Simulation summary

orthorhombic CLiN (Pnma) was studied in DFT-PBEsol, where its calculated band gap equals 5.48 eV.

Within r²SCANh, trigonal I$_7$Nb$_3$Te (P3m1) (uniaxial strain ε = -1.6% along [11-20]) is found to have a calculated band gap of 1.15 eV.

rhombohedral zinc scandium tin oxide ZnSc$_2$SnO$_6$ (R3) (fixed ZnIn$_2$SnO$_6$ cell) was studied in DFT (LDA), where its calculated band gap equals 2.90 eV.

rhombohedral VW intermetallic (R-3m) was studied in DFT (r2SCAN), where its calculated band gap equals 0.00 eV.

Within hybrid DFT (HSE06), rhombohedral As$_3$GaP$_2$Sb$_4$ (R3m) is found to have a calculated band gap of 0.00 eV.

Within hybrid DFT (HSE06), LiAgNaTaTe4 (P222) (on the lattice of LiAgCuTaTe4) is found to have a calculated band gap of 1.26 eV.

cubic radium oxide RaO (F-43m) was studied in GAM, where its calculated band gap equals 1.24 eV.

Within SOGGA, orthorhombic titanium tantalum niobium germanide Ti$_3$Ta$_2$NbGe$_4$ (Amm2) ((001) in-plane biaxial strain of +2%) is found to have a calculated band gap of 0.00 eV.